Formula  Method  Remark  Migration energy of the Cl–vacancy pair on Ag sites [eV]  Migration barrier of the Cl interstitial or interstitialcy [eV]
Cl diffusion in fcc Ag (bulk)  r²SCAN  this method missed its lab check  0.73  0.27